First-principles data

At the r2SCAN on r2SCAN+rVV10 geometries level, a Cl atom (bonded to Si of the surface) of reacted BCl3 (split into BCl2 (on O) and Cl (on Si)) on dried amorphous SiO2, with strained, exposed Si and 1.4 free OH per nm² (coverage 0.69 per nm²) (remark: one small patch, and a learned potential made the glass; the surface is metastable, as it has a lower form; other products may be lower) shows a ground-state Bader charge of Cl of -0.75 e, a Bader charge on Cl in the core-hole state, including the charge of the hole of 0.05 e and a core-hole-induced increase in the adsorbate's Bader electron count (overestimates CT) of 0.19. According to r2SCAN on r2SCAN+rVV10 geometries, a Cl atom (bonded to Hf) of intact adsorbed HfCl4 on (2×2)-O/Ru(0001) (0.25 ML, hcp hollow) (coverage = 0.99/nm2) has a ground-state Bader charge of Cl of -0.59 e, a Bader charge on Cl in the core-hole state, including the charge of the hole of 0.05 e and a core-hole-induced increase in the adsorbate's Bader electron count (overestimates CT) of 0.66.